Computed values

- reaction of adsorbed MoH with adsorbed H to give adsorbed Mo and adsorbed H₂ on the Si-terminated (112) surface of tetragonal MoSi₂: rev-vdW-DF2 (remark: this method puts whole depositions too far uphill) reaction energy at infinite separation of the adsorbed species 0.88 eV
- Ge:C (Fd-3m, 3.12 at.% substitutional, N_C = 1.4×10²¹ cm⁻³), periodic dopants in charge state q = 0, undoped lattice parameters from r2SCAN, w/o SOC, CB edge taken as E_c(L): LAK on r2SCAN geometries (remark: not checked against measurements) zone-folding-corrected conduction-band group velocity relative to the undoped band's, at the Fermi level that one electron per dopant would give 0.93, spectral weight of the unfolded conduction band at the level corresponding to one electron per dopant 71 %, carbon admixture in the conduction band at the level reached if each dopant gave one electron 6.3 %, wavefunction weight of the undoped conduction band on the replaced atom, at the nominal Fermi level for one electron per impurity atom 3.1 %
- substitutional Cl at the O site in a-InGaZnO with In:Ga:Zn = 1:3:2, O site originally coordinated by Ga (1.85 Å) and two In (2.09 and 2.09 Å): HISS (remark: a learned potential made the glass; not checked against measurements; one site in one model) transition level (1-/1+) below E_c -0.11 eV
- surface-hydroxylated m-ZrO₂(-111) (4.5 OH_br/nm²), F atom (bonded to Zr of the surface; accepting an H bond from O) of reacted HF (split into F (on Zr) and H (on O)), surface concentration Γ = 0.75 nm⁻²: HSE06 ΔSCF on r2SCAN+rVV10 geometries (remark: its lab check passed, but had no case like this; other products may be lower) E_B(F 1s) (adsorbate-free surface E_vac = 0, calibrated to one experimental line) 688.76 eV